DFT-PBEsol gives Cr3N2(0001) surface (#167) (7.1 Å thin film) a surface energy per unit area of 2.4 J m-2.
DFT-PBEsol predicts that a neutral Xe interstitial in YPd6Sb4 (P-6m2) (33-atom cell) has a density of states within about 0.4 eV of the Fermi energy of 0.399 states/eV per atom.
DFT-PBEsol gives Y3ZnAg2 (#164) a formation energy from the elements of -0.4 eV/atom.
DFT-r2SCAN predicts that Pb3Sn2S3Se2 (Cm) has a unit-cell parameter a of 7.331 Å, a unit-cell parameter b of 4.241 Å and a c of 17.49 Å.
DFT-HSE06 predicts that YScCS(11-20) surface (#186) (5.3 Å thin film) has a mean nearest-neighbour distance of 2.303 Å, an extent of the slab's atomic coordinates along the surface normal of 4.330 Å and a shortest interatomic contact of 2.127 Å.
DFT-r2SCAN gives Ga substituting for Al in Ag2CuAl (P4mm) (1 in 8) a density of states within about 0.4 eV of the Fermi energy of 0.244 states/eV per atom.
SOGGA predicts that Zr substituting for Nb in HfNbCuSi2 (C2/m) (1 in 6) has a density of states within about 0.4 eV of the Fermi energy of 0.311 states/eV per atom.
PBEsol+DMFT gives Si substituting for C in YMn2Al2C (P4/mmm) (1 in 4) a maximum PM-phase persistent d-shell moment of 1.636 Bohr magnetons and a maximum equal-time d-shell moment of 2.423 Bohr magnetons.
DFT-PBEsol predicts that a (101) film of Hf3Si2 (about 8 Å thick, with Zr for the outermost Hf) has a density of states within about 0.2 eV of the Fermi energy of 0.824 states/eV per atom.
DFT-PBEsol predicts that Ba2CoB2O6(100) surface (#12) (12.5 Å thin film) (remark: not the ground state) has an ionization potential of 2.7 eV.
DFT-r2SCAN gives In5AsSb4(010) surface (#44) (11.4 Å thin film) a calculated energy gap of 0.8 eV.
DFT-HSE06 gives a titanium dopant on an indium site (Ti_In) in TlCu2InCl6 (#148) (substituted fraction x = 1/4) (remark: doubtful) a calculated largest energy gap near the Fermi level of 2.447 eV.
DFT-r2SCAN predicts that Sc2Ti2Sn2N(001) surface (#139) (14.7 Å thin film) has a density of states within about 0.2 eV of the Fermi energy of 0.714 states/eV per atom.
PET-OMAD-S (machine-learned potential) predicts that a neutral missing zinc atom (v_Zn) in BaCaZnIn (#216) (supercell size: 32 atoms, reference: pure elements) has a formation enthalpy of 0.4 eV.
MS-PBEl gives a neutral N interstitial in SrIr4Zn8 (C2/m) (26-atom cell) a density of states within about 0.4 eV of the Fermi energy of 0.414 states/eV per atom.
DFT-PBEsol gives CoPt (#141) (remark: without LO-TO splitting) an ω_max(Γ) of 202 cm^-1.
DFT-r2SCAN predicts that a substitutional magnesium dopant (Mg_Sn) in gray tin (Sn) (substituted fraction x = 1/32) has a unit-cell parameter a of 6.562 Å, an average distance from the dopant site to its 4 nearest neighbors of 2.784 Å and a ΔV/V (per-atom volumes) of -0.218 %.
DFT-r2SCAN predicts that a neutral Sc vacancy (8-fold site) in Sc3CoCu2 (Cmmm) (24-atom cell) has a density of states within about 0.4 eV of the Fermi energy of 0.738 states/eV per atom, a spin polarization near the Fermi level of -3.88 %, a net spin magnetization integrated over the cell of 0.828 Bohr magnetons and a largest local spin magnetic moment μ_spin of 1.115 Bohr magnetons.
DSH predicts that a copper dopant on a beryllium site (Cu_Be) in BeZn2S3 (#44) (substituted fraction x = 1/5) has a calculated ε(lowest unoccupied) − ε(highest occupied) of 3.583 eV, a net spin magnetization integrated over the cell of 1 Bohr magnetons and a largest local spin magnetic moment μ_spin of 0.842 Bohr magnetons.
mBEEF gives Hf2NiSi2(100) surface (#127) (6.1 Å thin film) (remark: doubtful: it includes the strain energy of another functional's geometry) a surface energy per unit area of 2.1 J m-2.
PET-MAD-S 1.6 (machine-learned potential) gives a niobium dopant on an iridium site (Nb_Ir) in CuNiIrS4 (#74) (substituted fraction x = 1/4) a substitution energy E_sub of -1.7 eV.
DFT-HSE06 gives CuFeBr2I2 (#1) a unit-cell parameter a of 6.304 Å, a unit-cell parameter b of 6.342 Å and a c of 6.949 Å.
DFT-r2SCAN gives NaO(11-20) surface (#194) (9.2 Å thin film) a CBM depth below vacuum of 1.2 eV.
DFT-PBEsol gives Mg2SnSiN4 (#17) a one-third of the trace of the high-frequency dielectric tensor of 5.340 and a directionally averaged long-wavelength refractive index of 2.311.